Simulation summary

According to PBEsol, Sr4Sb4BiP3 [I4mm, #107] (remark: doubtful: the cell and its end members may not have kept one structure) has a ΔE_mix vs. P4/nmm SrSbP and P4/nmm SrSbBi of 33.09 meV atom⁻¹.